alpha-Ga2O3 (R-3c, No. 167), substitutional Au on the Ga site (AuGa), sublattice concentration 1/16 by DFT (PBEsol) (remark: doubtful) => calculated max. energy gap near EF 1.370 eV [measured: undoped Ga2O3 (α, corundum, R-3c): band gap = 5.1 eV]
Sn3TeSe8, I substituting for Se (next to 3 Sn) in a sheet, 1 in 24 by hybrid DFT (HSE06) => calculated max. energy gap near EF 0.777 eV, calculated energy gap between occupied and unoccupied states 0.000 eV
Hf4ZrSSe9 (P3m1, No. 156), neutral H at an interstitial site (H_i), supercell of 45 atoms by r²SCANh (remark: doubtful: the moment doesn't fit the electron count, so bands are partly filled on this k-mesh) => calculated max. energy gap near EF 0.737 eV, calculated energy gap between occupied and unoccupied states 0.000 eV, net spin magnetization integrated over the cell 0.500 μ_B, max. atomic spin moment ms 0.139 μ_B
CsKZnSn (P21/m, No. 11) by hybrid DFT (HSE06) => calculated max. energy gap near EF 0.548 eV, calculated energy gap between occupied and unoccupied states 0.548 eV
HfZrGe2O8 (Pm, No. 6) by OFR2 => calculated max. energy gap near EF 2.209 eV, calculated energy gap between occupied and unoccupied states 2.209 eV
YSc5AlN7 (Cm), O substituting for N (site 2 of 7), 1 in 14 by DFT (PBEsol) (remark: doubtful: it relaxed to a cell whose proportions differ from the given one's by over 8%) => calculated max. energy gap near EF 0.206 eV, calculated energy gap between occupied and unoccupied states 0.000 eV
Mo2SSe2Te (P3m1, No. 156), neutral Te vacancy (VTe), supercell of 24 atoms by hybrid DFT (HSE06) => calculated max. energy gap near EF 0.840 eV, calculated energy gap between occupied and unoccupied states 0.840 eV
MgCd2S3 (Cm, No. 8), neutral Cd vacancy (VCd) (site 2 of 4), supercell of 36 atoms by LAK => calculated max. energy gap near EF 2.450 eV, calculated energy gap between occupied and unoccupied states 0.000 eV
Nb4Pt5Sn5 (P1), Ni substituting for Pt (7-fold site), 1 in 10 by DFT (r2SCAN) => calculated max. energy gap near EF 0.961 eV, calculated energy gap between occupied and unoccupied states 0.961 eV
hexagonal perovskite BaNiO3, substitutional Sr on the Ba site (SrBa), sublattice concentration 1/6 by DFT (PBEsol) => calculated max. energy gap near EF 1.062 eV, calculated energy gap between occupied and unoccupied states 1.062 eV
Cd3ZnS2Se2 (Cmm2, No. 35) by hybrid DFT (HSE06) => calculated max. energy gap near EF 1.884 eV, calculated energy gap between occupied and unoccupied states 1.884 eV
Sc5AlN6 (Cmmm, No. 65), neutral Sc vacancy (VSc) (site 2 of 3), supercell of 24 atoms by DFT (PBEsol) => calculated max. energy gap near EF 0.514 eV, calculated energy gap between occupied and unoccupied states 0.000 eV
CuAsF5 (C2/c), S substituting for F (next to 1 As), 1 in 20 by HSE06+D3(BJ) (remark: not the ground state; doubtful) => calculated max. energy gap near EF 2.213 eV, calculated energy gap between occupied and unoccupied states 2.213 eV, net spin magnetization integrated over the cell 3 μ_B, max. atomic spin moment ms 0.831 μ_B
Sr2ZrTiO6 (C2/m, No. 12), neutral Sr vacancy (VSr), supercell of 30 atoms by hybrid DFT (HSE06) => calculated max. energy gap near EF 3.504 eV, calculated energy gap between occupied and unoccupied states 0.000 eV, net spin magnetization integrated over the cell 2 μ_B, max. atomic spin moment ms 0.488 μ_B
Sc2Ga2AlN5 (C2/m, No. 12), substitutional S on the N site (SN) (next to 4 Ga and 2 Sc), sublattice concentration 1/15 by HLE16 => calculated max. energy gap near EF 1.581 eV, calculated energy gap between occupied and unoccupied states 0.000 eV
SnSi5Ge6 (P2, No. 3), neutral antisite Sn on the Ge sublattice (SnGe) (next to 4 Si), supercell of 24 atoms by evGW0@r²SCAN => calculated max. energy gap near EF 0.637 eV, calculated energy gap between occupied and unoccupied states 0.637 eV
Ge (P43212), W substituting for Ge (site 1 of 2), 1 in 48 by B1WC => calculated max. energy gap near EF 0.861 eV, calculated energy gap between occupied and unoccupied states 0.861 eV, net spin magnetization integrated over the cell 2 μ_B, max. atomic spin moment ms 1.318 μ_B
zincite (ZnO), substitutional Zr on the Zn site (ZrZn), sublattice concentration 1/18 by vdW-DF-cx => calculated max. energy gap near EF 0.761 eV, calculated energy gap between occupied and unoccupied states 0.000 eV [measured: undoped ZnO (hexagonal, P63mc): band gap = 3.3 eV]
beta-Si3N4, substitutional Nb on the Si site (NbSi), 4.17% Nb-doped by hybrid DFT (HSE06) => calculated max. energy gap near EF 2.048 eV, calculated energy gap between occupied and unoccupied states 1.974 eV, net spin magnetization integrated over the cell 1 μ_B [measured: undoped Si3N4 (amorphous): band gap = 5.0 eV (stoichiometric)]
alamosite (PbSiO3), neutral Pb vacancy (VPb) (site 1 of 3), supercell of 60 atoms by LMBJ => calculated max. energy gap near EF 3.528 eV, calculated energy gap between occupied and unoccupied states 0.860 eV
Cd2Zn4S3Te3 (P3m1, No. 156) by hybrid DFT (HSE06) => calculated max. energy gap near EF 0.805 eV, calculated energy gap between occupied and unoccupied states 0.805 eV
PdSnS (P213, No. 198), neutral antisite S on the Pd sublattice (SPd), supercell of 24 atoms by SCAN0 => calculated max. energy gap near EF 1.194 eV, calculated energy gap between occupied and unoccupied states 1.194 eV
Hg2Zn2SeTe3 (P3m1, No. 156), neutral Hg vacancy (VHg) (next to 1 Se and 3 Te), supercell of 32 atoms by hybrid DFT (HSE06) => calculated max. energy gap near EF 0.598 eV, calculated energy gap between occupied and unoccupied states 0.000 eV
HfSeTe (I-4m2), Cl substituting for Se, 1 in 8 by hybrid DFT (HSE06) => calculated max. energy gap near EF 0.378 eV, calculated energy gap between occupied and unoccupied states 0.000 eV